{"formula": "Ag2 Li1 Se4 Ta1", "sg": "#82", "case": "under uniaxial strain of -1.5% in the [100] direction", "xc": "DFT-HSE06", "remark": "doubtful", "hole effective mass (harmonic mean over directions) [m_e]": 0.872}
{"formula": "Al3 Ca3 O14 Sn2 V1", "sg": "#150", "xc": "DFT-PBEsol", "remark": "doubtful", "hole effective mass (harmonic mean over directions) [m_e]": 1.685}
{"formula": "Al3 As3 In1 Sb1", "sg": "#156", "case": "(0001) plane strained biaxially by +2%", "xc": "DFT-PBEsol", "hole effective mass (harmonic mean over directions) [m_e]": 0.168, "strain energy per atom [meV per atom]": 8.216, "mean in-plane stress σ_∥ (positive = tensile) [GPa]": 2.505}
{"formula": "Hf4 S6 Se4 Zr1", "sg": "#156", "case": "at 1 GPa", "xc": "DFT-r2SCAN", "hole effective mass (harmonic mean over directions) [m_e]": 0.336}
{"formula": "Ba1 O6 Pb1 Ti2", "sg": "#25", "case": "at the lattice parameters of BaPbSn2O6", "xc": "DFT-PBEsol", "hole effective mass (harmonic mean over directions) [m_e]": 1.115}
{"formula": "C14H4S12", "sg": "#2", "case": "under uniaxial strain of +1% in the [010] direction", "xc": "r2SCAN+D3(BJ)", "hole effective mass (harmonic mean over directions) [m_e]": 1.853, "strain energy per atom [meV per atom]": 0.105, "uniaxial stress (tension positive) [GPa]": 0.178}
{"formula": "PbBrCl", "sg": "Cmmm", "case": "on the lattice of CaBrCl", "xc": "rev-vdW-DF2", "hole effective mass (harmonic mean over directions) [m_e]": 0.760}
{"formula": "C6H18BGaO", "sg": "#14", "case": "at 2 GPa", "xc": "r2SCAN+D3(BJ)", "hole effective mass (harmonic mean over directions) [m_e]": 3.599}